DFT results

ordered Cs₁.₅K₀.₅AgSb [#6], -3% biaxial strain parallel to (001)
functional: PBE
longest Cs bond length in the first coordination shell: 5.127 Å
lattice strain perpendicular to the (001) planes: 4.374 %

Cs₄HFBr₂ [#65], -3.6% biaxial strain parallel to (010)
functional: PBE
longest Cs bond length in the first coordination shell: 3.045 Å
lattice strain perpendicular to the (010) planes: 3.209 %

CsCNS [Pnma], -1% biaxial strain in the (001) plane
functional: PBEsol
longest Cs bond length in the first coordination shell: 3.324 Å
lattice strain perpendicular to the (001) planes: 0.751 %

CsHgSbSe₃ [#36], +1% biaxial strain parallel to (100)
functional: LDA
longest Cs bond length in the first coordination shell: 3.790 Å
lattice strain perpendicular to the (100) planes: -0.601 %

Cs₂LiVS₄ [#70], ε_[010] = -1.2%, uniaxial
functional: PBEsol
longest Cs bond length in the first coordination shell: 3.806 Å
strain averaged over the two transverse directions: 0.341 %

CsSrCl₃ [#8]
functional: PBEsol
remark: doubtful
longest Cs bond length in the first coordination shell: 4.330 Å

Cs₂PbZnBr₆ [#25], under 2 GPa pressure
functional: LDA
longest Cs bond length in the first coordination shell: 3.897 Å
change in cell volume: -6.539 %